Simulation summary

With DFT (r2SCAN), we obtain for lanthanum oxide (space group No. 164) (A-type structure, in shear on (0001) along [-12-10], other stresses relaxed) (remark: the structure may change to another form before the highest stress; the indices depend on the axes' setting, which may be turned 180° about c from the usual one) a minimum La–O distance at maximum stress among atoms that are neighbors in the unstrained crystal of 2.35 Å and a max. La-O interatomic distance at max. stress (zero-strain neighbor list) of 4.28 Å. With PBE0-D3(BJ), we obtain for gaseous [La(OtBu)3]2 a shortest center-to-ligand La-O distance of 2.159 Å, a r$_{max}$(La–O), central atom to ligand of 2.420 Å, an IAO partial charge of the central La atom of 1.22 e, an atoms-in-molecules (AIM) charge of the central La atom of 2.19 e and an intramolecular distance between the two central atoms of 3.813 Å. With ωB97X-D3(BJ), we obtain for gaseous La(OMe)3⁺ (doublet, cation of: trimethoxolanthanum) a min. La-O distance (centre to ligand) of 2.105 Å, a longest La(center)–O(ligand) distance of 2.549 Å, a smallest angle between two La–O bonds at the same La atom of 97 ° and a maximum O-La-O angle of 111 °. Calculations on gaseous La(mmp)3 (mmp: 1-methoxy-2-methyl-2-propoxo) with PBE0-D3(BJ) yield a shortest center-to-ligand La-O distance of 2.227 Å, a r$_{max}$(La–O), central atom to ligand of 2.716 Å, an IAO partial charge of the central La atom of 1.24 e and an atoms-in-molecules (AIM) charge of the central La atom of 2.21 e. With ωB97X-D3(BJ), we obtain for gaseous La(OH)3⁺ (doublet, cation of: trihydroxolanthanum) a min. La-O distance (centre to ligand) of 2.093 Å, a longest La(center)–O(ligand) distance of 2.261 Å, a smallest angle between two La–O bonds at the same La atom of 59 ° and a maximum O-La-O angle of 114 °.